Computed values

r2SCAN run on C at the Σ3 (111)[1-10] symmetric tilt grain boundary (coherent twin) in fcc Rh, interstitial, 3.2 solute atoms per nm² (remark: the solute's site lies off the boundary plane) finished: minimum C–Rh separation = 1.99 Å, carbon solute charge by Bader partitioning = -0.59 e, GB expansion along the plane normal, referenced to the clean GB = 0.16 Å